the Boltzmann equation for a metal (r²SCAN, scaled by Ziman's formula, with PBEsol's spin-orbit correction) predicts that Au4MgSc3 (Im-3m, No. 229) (spin-orbit: if heavy) has a phonon-limited resistivity at 77 K by Ziman's formula in r2SCAN, with any correction for spin-orbit coupling of 12.43 μΩ cm.

the Boltzmann equation for a metal (r²SCAN, scaled by Ziman's formula, with PBEsol's spin-orbit correction) predicts that TaTiC2 (P4/mmm, No. 123) has a phonon-limited resistivity at 77 K by Ziman's formula in r2SCAN, with any correction for spin-orbit coupling of 1.44 μΩ cm.

the Boltzmann equation for a metal (r²SCAN, scaled by Ziman's formula, with PBEsol's spin-orbit correction) gives In4BiTe3 (Pm-3m, No. 221) (spin-orbit: if heavy) a phonon-limited resistivity at 77 K by Ziman's formula in r2SCAN, with any correction for spin-orbit coupling of 5.30 μΩ cm.

the Boltzmann equation for a metal (r²SCAN, scaled by Ziman's formula, with PBEsol's spin-orbit correction) predicts that W4TiHf (F-43m, No. 216) has a phonon-limited resistivity at 77 K by Ziman's formula in r2SCAN, with any correction for spin-orbit coupling of 1.54 μΩ cm.

the Boltzmann equation for a metal (r²SCAN, scaled by Ziman's formula, with PBEsol's spin-orbit correction) predicts that CoThC2 (Amm2, No. 38) has a phonon-limited resistivity at 77 K by Ziman's formula in r2SCAN, with any correction for spin-orbit coupling of 8.76 μΩ cm.

the Boltzmann equation for a metal (r²SCAN, scaled by Ziman's formula, with PBEsol's spin-orbit correction) predicts that Al7Pd2Th3 (R-3m, No. 166) has a phonon-limited resistivity at 77 K by Ziman's formula in r2SCAN, with any correction for spin-orbit coupling of 11.60 μΩ cm.

the Boltzmann equation for a metal (r²SCAN, scaled by Ziman's formula, with PBEsol's spin-orbit correction) predicts that Sc3Ir2In3 (P-62m) has a phonon-limited resistivity at 77 K by Ziman's formula in r2SCAN, with any correction for spin-orbit coupling of 5.71 μΩ cm.

the Boltzmann equation for a metal (r²SCAN, scaled by Ziman's formula, with PBEsol's spin-orbit correction) predicts that GaSnO2 (R-3m) has a phonon-limited resistivity at 77 K by Ziman's formula in r2SCAN, with any correction for spin-orbit coupling of 1.44 μΩ cm.

the Boltzmann equation for a metal (r²SCAN, scaled by Ziman's formula, with PBEsol's spin-orbit correction) predicts that Ir8Ta (I4/mmm, No. 139) has a phonon-limited resistivity at 77 K by Ziman's formula in r2SCAN, with any correction for spin-orbit coupling of 3.72 μΩ cm.

the Boltzmann equation for a metal (r²SCAN, scaled by Ziman's formula, with PBEsol's spin-orbit correction) predicts that Hf2Al4C5 (R-3m) has a phonon-limited resistivity at 77 K by Ziman's formula in r2SCAN, with any correction for spin-orbit coupling of 4.99 μΩ cm.

the Boltzmann equation for a metal (r²SCAN, scaled by Ziman's formula, with PBEsol's spin-orbit correction) predicts that CaTh4Bi5 (Immm) has a phonon-limited resistivity at 77 K by Ziman's formula in r2SCAN, with any correction for spin-orbit coupling of 11.87 μΩ cm.

the Boltzmann equation for a metal (r²SCAN, scaled by Ziman's formula, with PBEsol's spin-orbit correction) gives La3SrTe4 (Cmmm, No. 65) a phonon-limited resistivity at 77 K by Ziman's formula in r2SCAN, with any correction for spin-orbit coupling of 8.74 μΩ cm.

the Boltzmann equation for a metal (r²SCAN, scaled by Ziman's formula, with PBEsol's spin-orbit correction) gives ReTi2B2 (P4/mbm, No. 127) a phonon-limited resistivity at 77 K by Ziman's formula in r2SCAN, with any correction for spin-orbit coupling of 0.64 μΩ cm.

the Boltzmann equation for a metal (r²SCAN, scaled by Ziman's formula, with PBEsol's spin-orbit correction) gives Au2Mg3Sc (Pmc2_1, No. 26) a phonon-limited resistivity at 77 K by Ziman's formula in r2SCAN, with any correction for spin-orbit coupling of 7.26 μΩ cm.

the Boltzmann equation for a metal (r²SCAN, scaled by Ziman's formula, with PBEsol's spin-orbit correction) predicts that InNi4Sb (Cmcm, No. 63) has a phonon-limited resistivity at 77 K by Ziman's formula in r2SCAN, with any correction for spin-orbit coupling of 3.92 μΩ cm.

the Boltzmann equation for a metal (r²SCAN, scaled by Ziman's formula, with PBEsol's spin-orbit correction) predicts that TaV2C (C2/m) (spin-orbit: if heavy) has a phonon-limited resistivity at 77 K by Ziman's formula in r2SCAN, with any correction for spin-orbit coupling of 1.77 μΩ cm.

the Boltzmann equation for a metal (r²SCAN, scaled by Ziman's formula, with PBEsol's spin-orbit correction) gives ScHf2N3 (Immm) (spin-orbit: if heavy) a phonon-limited resistivity at 77 K by Ziman's formula in r2SCAN, with any correction for spin-orbit coupling of 1.11 μΩ cm.

the Boltzmann equation for a metal (r²SCAN, scaled by Ziman's formula, with PBEsol's spin-orbit correction) predicts that Sn2Sc (Cmcm, No. 63) has a phonon-limited resistivity at 77 K by Ziman's formula in r2SCAN, with any correction for spin-orbit coupling of 3.69 μΩ cm.

the Boltzmann equation for a metal (r²SCAN, scaled by Ziman's formula, with PBEsol's spin-orbit correction) gives ZrTa2N (P4/nmm) a phonon-limited resistivity at 77 K by Ziman's formula in r2SCAN, with any correction for spin-orbit coupling of 6.03 μΩ cm.

the Boltzmann equation for a metal (r²SCAN, scaled by Ziman's formula, with PBEsol's spin-orbit correction) predicts that Th3C2Br (P63/mmc) has a phonon-limited resistivity at 77 K by Ziman's formula in r2SCAN, with any correction for spin-orbit coupling of 22.09 μΩ cm.

the Boltzmann equation for a metal (r²SCAN, scaled by Ziman's formula, with PBEsol's spin-orbit correction) gives Ta2Zr3C5 (R-3m, No. 166) a phonon-limited resistivity at 77 K by Ziman's formula in r2SCAN, with any correction for spin-orbit coupling of 2.51 μΩ cm.

the Boltzmann equation for a metal (r²SCAN, scaled by Ziman's formula, with PBEsol's spin-orbit correction) gives Ti2HfC3 (P-3m1, No. 164) (spin-orbit: if heavy) a phonon-limited resistivity at 77 K by Ziman's formula in r2SCAN, with any correction for spin-orbit coupling of 0.68 μΩ cm.

the Boltzmann equation for a metal (r²SCAN, scaled by Ziman's formula, with PBEsol's spin-orbit correction) gives Tc3V4Ta (Im-3m, No. 229) (spin-orbit: if heavy) a phonon-limited resistivity at 77 K by Ziman's formula in r2SCAN, with any correction for spin-orbit coupling of 0.73 μΩ cm.

the Boltzmann equation for a metal (r²SCAN, scaled by Ziman's formula, with PBEsol's spin-orbit correction) predicts that BiSc3Te2 (P63/mmc) (spin-orbit: if heavy) has a phonon-limited resistivity at 77 K by Ziman's formula in r2SCAN, with any correction for spin-orbit coupling of 5.19 μΩ cm.